Simulation summary

DFT-PBEsol run on tetragonal ordered Si0.5Ge0.25Sn0.25 (P-4m2, #115), -1.2% (001) biaxial strain finished: calculated smallest direct gap = 0.223 eV
hybrid DFT (HSE06) run on trigonal zinc germanium nitride (P3m1, #156) finished: calculated smallest direct gap = 0.456 eV [measured: ZnGeN2 (Pna21): band gap 3.3 eV (approximate value)]